Simulation summary

Within DFT (PBE), Ge1 P4 Si2 (P2_1/m) is found to have a mean distance from the P site to its 3 nearest neighbours of 2.300 Å.